AgSO₃ (silver dithionate) [P2₁/m, #11] by HSEsol -> shear modulus (Hill average) 24.95 GPa, Young's modulus (Hill average) 66.10 GPa, Poisson's ratio (Hill average) 0.325, longitudinal speed of sound in a polycrystal 4.238 km/s, transverse speed of sound in a polycrystal 2.159 km/s, elastic Debye temperature 317.6 K
AgBa₂CuP₂ [P-6m2, #187] by HSE06 hybrid DFT -> shear modulus (Hill average) 36.14 GPa, Young's modulus (Hill average) 89.40 GPa, elastic constant C11 115.8 GPa, elastic constant C12 38.12 GPa, elastic constant C13 29.35 GPa, elastic constant C33 89.58 GPa
Ca₂CsRbSb₂ [P4mm, #99] by DFT (PBEsol) -> shear modulus (Hill average) 9.32 GPa, Young's modulus (Hill average) 23.99 GPa, elastic constant C11 38.04 GPa, elastic constant C12 5.60 GPa, elastic constant C13 13.15 GPa
RuTaW₂ [F-43m, #216] by PET-OMAD-S (machine-learned potential) -> shear modulus (Hill average) 108.0 GPa, Young's modulus (Hill average) 286.3 GPa, elastic constant C11 392.7 GPa, elastic constant C12 214.3 GPa, elastic constant C44 122.7 GPa, Poisson's ratio (Hill average) 0.326
Br₂ClF₄IRb₄ [Amm2, #38] by DFT (PBEsol) -> shear modulus (Hill average) 7.29 GPa, Young's modulus (Hill average) 19.43 GPa, Poisson's ratio (Hill average) 0.333, longitudinal speed of sound in a polycrystal 2.755 km/s, transverse speed of sound in a polycrystal 1.379 km/s
BaNb₂O₆ (barium metaniobate) [Pbam, #55] by DFT (PBEsol) -> shear modulus (Hill average) 59.68 GPa, Young's modulus (Hill average) 154.7 GPa, Poisson's ratio (Hill average) 0.296, longitudinal speed of sound in a polycrystal 6.033 km/s, transverse speed of sound in a polycrystal 3.248 km/s
Cd3Zn2Se4Te [Cm] by Stillinger-Weber (force field) -> shear modulus (Hill average) 29.33 GPa, Young's modulus (Hill average) 75.23 GPa, highest zone-centre vibration of the computed cell 306.1 cm⁻¹, Poisson's ratio (Hill average) 0.282, longitudinal speed of sound in a polycrystal 4.137 km/s, transverse speed of sound in a polycrystal 2.278 km/s
Y2Se2Te [Immm] by r2SCAN meta-GGA -> shear modulus (Hill average) 23.66 GPa, Young's modulus (Hill average) 60.00 GPa, Poisson's ratio (Hill average) 0.268, longitudinal speed of sound in a polycrystal 3.953 km/s, transverse speed of sound in a polycrystal 2.226 km/s
Rb2TeCl6 [I4/m] by DFT (PBEsol) -> shear modulus (Hill average) 4.13 GPa, Young's modulus (Hill average) 10.95 GPa, elastic constant C11 20.26 GPa, elastic constant C12 5.90 GPa, elastic constant C13 7.69 GPa, elastic constant C33 13.06 GPa
Mg₃S₂Se₃TeZn₃ [Cm, #8] by DFT (PBEsol) -> shear modulus (Hill average) 20.46 GPa, Young's modulus (Hill average) 54.64 GPa, highest zone-centre vibration of the computed cell 359.5 cm⁻¹, energy of mixing from Mg3Zn3S2Te4 and Mg3Zn3S2Se4 in the Cm structure 0.556 meV/atom, Poisson's ratio (Hill average) 0.336, longitudinal speed of sound in a polycrystal 4.528 km/s
F₅K₄Tl [I4, #79] by DFT (PBEsol) -> shear modulus (Hill average) 16.87 GPa, Young's modulus (Hill average) 43.46 GPa, elastic constant C11 63.73 GPa, elastic constant C12 21.95 GPa, elastic constant C13 17.12 GPa
CuPt₄ [I4/m, #87] by EAM (force field) -> shear modulus (Hill average) 73.70 GPa, Young's modulus (Hill average) 202.8 GPa, elastic constant C11 353.2 GPa, elastic constant C12 221.9 GPa, elastic constant C13 240.3 GPa, elastic constant C33 342.5 GPa